DFT results

| compound | space group | theory | result |
|---|---|---|---|
| C<sub>7</sub>H<sub>8</sub>N<sub>2</sub>O<sub>4</sub>S | P-1 | r2SCAN+rVV10 | electron DOS effective mass 9.5 m0; effective density of states in the conduction band at 300 K 7.3e+20 per cm³; CB1–CB2 separation 0.06 eV; hole effective mass 12 m0; hole density-of-states effective mass 11 m0; N<sub>v</sub> at 300 K 9.6e+20 per cm³ |
| IrLi<sub>2</sub>MnO<sub>6</sub> | C2 | r2SCAN+U | electron DOS effective mass 7.3 m0; effective density of states in the conduction band at 300 K 4.9e+20 per cm³; E(next same-spin CB) − E(lowest CB) 0.21 eV; hole effective mass 3.8 m0; hole density-of-states effective mass 7.1 m0; N<sub>v</sub> at 300 K 4.7e+20 per cm³ |
| C15H18BrNO3 | P21 | r2SCAN+rVV10 | electron DOS effective mass 22 m0; effective density of states in the conduction band at 300 K 2.6e+21 per cm³; CB1–CB2 separation 0.00 eV; hole effective mass 8.2 m0; hole density-of-states effective mass 5.1 m0; N<sub>v</sub> at 300 K 2.9e+20 per cm³ |
| C<sub>19</sub>H<sub>16</sub>O<sub>3</sub> | P-1 | r2SCAN+rVV10 | electron DOS effective mass 6.5 m0; effective density of states in the conduction band at 300 K 4.2e+20 per cm³; CB1–CB2 separation 0.34 eV; hole effective mass 3.3 m0; hole density-of-states effective mass 4.3 m0; N<sub>v</sub> at 300 K 2.2e+20 per cm³ |